cubic V2MoMn(110) slab in #225, 4.2 Å slab
functional: r²SCAN
DOS near EF (about ±0.2 eV): 1.056 states/eV per atom